Computed values

Mo3Si in No. 223, zirconium diffusion via vacancies, substituting for Mo, as a complex with a vacant Mo site / RPBE on r2SCAN geometries (remark: not checked against measurements) / solute-vacancy binding energy (positive if they attract): 0.61 eV
hydroxyl-covered (0001) face of alpha-Al2O3 bearing 15.3 bridged OH groups per square nanometre, O atom (in a molecule with no bond to the surface; bonded to C; one of 3 alike) of intact adsorbed tricarbonyl(2,3-dimethylbutadiene)ruthenium, θ = 0.73 nm⁻² / HSE06 ΔSCF on r2SCAN+rVV10 geometries (remark: its lab check passed, but had no case like this) / core-level O 1s binding energy (from the vacuum level of the adsorbate-free surface, calibrated to one measured line): 538.07 eV / core-level O 1s binding-energy shift (relative to the substrate's own line): 3.92 eV
zincblende GaAs in No. 216, tantalum interstitial (Ta_i), net magnetization 3 μB (q = +2), 2 μB (q = +1) / HISS (remark: such values missed their lab check) / relaxation energy (charge +2, from the geometry of charge +1): 0.23 eV / Huang Rhys factor (charge +2, from the geometry of charge +1): 15 / effective phonon energy (charge +2, along the +2/+1 configuration coordinate): 14 meV / relaxation energy (charge +1, from the geometry of charge +2): 0.21 eV / Huang Rhys factor (charge +1, from the geometry of charge +2): 12 / effective phonon energy (charge +1, along the +2/+1 configuration coordinate): 17 meV
Ti in No. 194, close-packed step edges (alternating A/B) on the (0001) face, average of the two alternating single-layer steps on the unreconstructed stepped (0 1 -1 11) surface with 13.8 Å wide terraces / PBEsol / lowering of the step energy by relaxation (per period): 68 meV / number of missing neighbours per period (within 3.41 Å, beyond the terraces'): 2 / step period: 2.90 Å / step height: 2.30 Å
MgO in Fm-3m, F on O's site next to Ga on Mg's site, charge +1, spin 1/2, about C4v symmetry, nucleus: Mg with 1 F at 1.95 Å and 5 O at 1.99 to 2.10 Å, 4.49 Å from the atom with the most spin / PBEsol on HSE06 geometries (remark: this charge is never the stable one; the isotropic part lacks core polarization) / isotropic ²⁵Mg hyperfine coupling a: -3.73 MHz / axial ²⁵Mg hyperfine coupling b (A∥ = a + 2b): -0.19 MHz
silicon nitride wet-etch step in which aqueous H3O⁺ breaks the Si-N bond of the model cluster SiF3-NHSiF3 by acid hydrolysis, 3 additional explicit water molecules, 1 M etchant, associative mechanism / r2SCAN-D4/SMD//B3LYP-D4 (remark: this method missed its lab check; in ωB97M-V/SMD it lies below a neighboring minimum, so is no barrier from that side; probably too high, as the hydronium must stay beside the bond) / Gibbs energy of the second transition state relative to the separated reactants (H transfer, 25 °C): 28.6 kJ/mol
a 2-atom Sn cluster on bare wurtzite ZnO(10-10), lowest flat-lying form / r2SCAN+rVV10 / shortest Sn-Sn distance within the cluster: 2.85 Å / shortest distance to a surface O atom: 2.20 Å / net Bader charge on the cluster: 0.73 e / net Hirshfeld spin moment on the cluster: 0.0 μB / adhesion energy against the free cluster frozen in this shape (positive if bound): 3.33 eV
amorphous In-Ga-Zn oxide (In:Ga:Zn = 3:1:2), O atom (bonded to 3 In and 1 Zn; to 4 In without the defect; 3.74 Å from the defect) at interstitial H (charge -1; as H on metal; nearest metals Zn at 1.6 Å, Zn at 1.8 Å, Zn at 3.0 Å, Zn at 3.6 Å and Ga at 3.7 Å) / LAK on r2SCAN geometries (remark: such values missed their lab check; a learned potential made the glass; usually not the lowest form at this charge; includes a lasting rearrangement of the glass) / quadrupole coupling C_Q of ¹⁷O: 2.10 MHz
gas-phase ion-pair formation e⁻ + CoCl2(SMe2) → CoCl2⁻ + Me2S⁺ + e⁻ / CCSD(T)//ωB97X-D3(BJ) (remark: not checked against measurements) / thermochemical threshold energy at 0 K: 7.17 eV
α-quartz SiO2(0001) with 9.7 geminal silanols per nm², after 6.3 exchanges per nm² of OH for F, one impact of a neutral 25 eV Ar atom, incident along the normal, on a line that passes 0.42 Å from F at the top and 1.70 Å from H 0.1 Å below the top, slab at 0 K, depths below the host's highest atom, negative above it / r2SCAN molecular dynamics (remark: the total energy wasn't well conserved; one trajectory, not a mean) / gain in potential energy (at 1.2 fs): -0.01 eV / gain in potential energy (at 7.1 fs): 0.13 eV / gain in potential energy (at 13 fs): 1.82 eV / gain in potential energy (at 20.4 fs): 9.35 eV / gain in potential energy (at 34 fs): 6.47 eV / gain in potential energy (at 50.2 fs): 10.52 eV
bixbyite In2O3 in No. 206, bismuth substituting for indium (Bi_In), In site with C2 symmetry, charge state +2, free-carrier scattering neglected / HSE06 (partly with r2SCAN force constants) + T-matrix and Boltzmann transport (remark: the same calculation in r2SCAN missed its lab check on dopants that give free carriers; the defect's scattering is probably a little low) / threshold defect concentration (lowering the lattice thermal conductivity at 300 K by 10%): 1.2e+20 cm⁻³
ZrO2(-111) (monoclinic, clean surface), surface Zr atom (bonded to 6 O, and to Br of the adsorbate; 1.1 Å below the adsorbate-free surface's top heavy atom) beside intact adsorbed HBr, θ = 0.75 nm⁻² / PBEsol ΔSCF on r2SCAN+rVV10 geometries (remark: its lab check passed, but had no case like this; its calibration, in a metal, may not carry over; at best metastable, as a reacted form is lower; less sure for a transition metal in a compound) / core-level Zr 3d5/2 binding energy (from the vacuum level of the adsorbate-free surface, calibrated to one measured line): 186.60 eV
GaN(10-10) (clean surface), surface Ga atom (bonded to 3 N, and to Cl of the adsorbate; level with the adsorbate-free surface's top heavy atom; one of 2 alike) beside intact adsorbed TiCl4, θ = 1.01 nm⁻² / r2SCAN on r2SCAN+rVV10 geometries (remark: partly dissociated, with a bond stretched by over 18%) / Bader charge of Ga (ground state): 1.59 e / Bader charge of Ga (with the core hole, counting its charge): 1.89 e
Al vacancy near the interface of a SiO2 layer on the polar faces of Al0.25Ga0.75N, depth 3.9 Å in Al0.25Ga0.75N, interface 2 = N-polar (000-1) Al0.25Ga0.75N meeting SiO2, 4 N nearest neighbours / HSE06 (remark: one site in one model; not converged with the cell's size; an unsure charge correction; this method missed its lab check) / vertical level above valence band of Al0.25Ga0.75N (charge -2 to -3): 2.93 eV / relaxation energy after the vertical transition (charge -2 to -3): 0.82 eV / vertical level above valence band of Al0.25Ga0.75N (charge -3 to -2): 1.48 eV / relaxation energy after the vertical transition (charge -3 to -2): 0.64 eV / mass-weighted displacement ΔQ between the charge states (-2/-3): 2.2 amu^½ Å
amorphous InZnO_x (In/Zn = 2/1), O atom (of a hydroxyl; neighbours Zn at 1.96 Å (which has 4 O), Zn at 2.06 Å (4 O), In at 2.24 Å (5 O); H at 0.979 Å; 0.98 Å from the defect) at interstitial H (charge -1; as a hydroxyl; nearest metals Zn at 2.2 Å, In at 2.3 Å, In at 2.4 Å, In at 2.6 Å and Zn at 2.7 Å) / HSE06 ΔSCF on r2SCAN geometries (remark: a learned potential made the glass; it may ionize in a larger cell; metals trap two of the electrons, and in HSE06 such forms are almost never as stable as charge +1; includes a lasting rearrangement of the glass; without the cell's charged background, about 0.2 eV higher per unit of positive charge) / core-level O 1s binding-energy shift (relative to its element's mean in the defect-free film): 1.65 eV
cubic BAs, silicon-hydrogen pair (Si_As–H_i), lowest formation energy configuration for each q / HSE06 (remark: the pair may not be bound; not checked against measurements) / relaxation volume (charge -2, Fermi level at the valence band top): 4.7 Å³ / relaxation volume (charge -2, Fermi level at the conduction band bottom): 6.8 Å³ / slope of the formation energy with tensile biaxial strain in the (001) plane (charge -2, Fermi level at the valence band top, minimum over orientations): -66 meV/% / slope of the formation energy with tensile biaxial strain in the (001) plane (charge -2, Fermi level at the valence band top, maximum over orientations): -65 meV/% / slope of the formation energy with tensile strain under uniaxial stress along [110] (charge -2, Fermi level at the valence band top, minimum over orientations): -57 meV/% / slope of the formation energy with tensile strain under uniaxial stress along [110] (charge -2, Fermi level at the valence band top, maximum over orientations): -7 meV/%
cubic Y2O3 in Ia-3, N on O's site next to a vacancy of Y, charge +4, C1 symmetry, atom: the defect's N, with 3 O and 2 Y as neighbours / r2SCAN / on-site force constant (stiffest axis, with all other atoms held): 78.4 eV/Å² / on-site force constant (middle axis, with all other atoms held): 69.7 eV/Å² / on-site force constant (softest axis, with all other atoms held): 23.8 eV/Å²
Ta2N in No. 164, Ru randomly substituted for Ta, 18% of Ta sites, equivalent to 12.1 per 100 total lattice sites / PBEsol / density of states at the Fermi level: 0.43 states/(eV atom)
clean Ni(111) single-crystal surface, ordered monolayer of the amine C10H6F17N (R-NH2 → RNH2*, R = 1H,1H,2H,2H-perfluorodecyl), 2.75 × 10¹⁴ molecules/cm², 1 per cell / rev-vdW-DF2 / number of gauche bonds in the tails: 0 per cell / mean number of bonds to the surface: 1 per molecule / bond length from the molecule's N to the surface's Ni: 2.02 Å
amorphous Ga-Zn oxide (Ga:Zn = 1:2), Zn atom (bonded to 4 O at 1.94 to 2.02 Å), defect-free, quenched sample 4 / r2SCAN with semicore states (remark: such values missed their lab check; a learned potential made the glass; the sign means little, as η is near 1) / quadrupole coupling C_Q of ⁶⁷Zn: 15.9 MHz
cubic ZnS (F-43m) with Br on 3.12% of the S sites (8.0×10²⁰ cm⁻³), periodic array of neutral dopants, at the undoped r2SCAN lattice, no spin-orbit coupling / TASK on r2SCAN geometries (remark: the same calculation in HSE06 missed its lab check) / rise of the absorption edge (undoped host with as many electrons in rigid bands): 0.983 eV / optical effective mass (undoped host with as many electrons in rigid bands): 0.488 m_e / unscreened plasma energy (undoped host with as many electrons in rigid bands): 1.50 eV
vacancy on the Ga site near the interface of HfO2 and GaN (0001), in GaN, 6.1 Å from interface 1 (GaN (0001), Ga face, against HfO2), 4 N neighbours / TASK (remark: one site in one model; shallow levels aren't counted; the defect moves or rebonds away from this site) / stable charge with the Fermi level at the VBM of GaN: 3 e / stable charge with the Fermi level at the CBM of GaN: -3 e
Hf-N scission by HF at an oxidized Hf nitride surface (aqueous, cluster model HfF3-NHHf(OH)3), 1 M etchant, 3 more waters treated explicitly, bond from the metal to the incoming group forms first / LC-ωPBE-D3(BJ)/SMD//B3LYP-D4 (remark: this method missed its lab check; the metal has fewer neighbors than in many solids, so may react far more easily than its film; the metal may hold too few waters; ωB97M-V's barriers on metals are below measured ones; forms with a further bridge, which can be much lower, were left out) / Gibbs energy barrier at 25 °C (largest rise from the reactants or any minimum reached first): 72.9 kJ/mol / log10 of the Eyring rate per bond in s⁻¹ (25 °C, 1 mol/L of etchant): 0.0
β-Si3N4 in P63/m, P on Si's site next to P on Si's site, net spin 1 μB at charge -1 and 0 μB at charge -2 / HSE06 (remark: it has rearranged away from the named sites; one charge is never the lowest (negative U); such values missed their lab check) / emission width at 0 K (hole capture at charge -2): 0.64 eV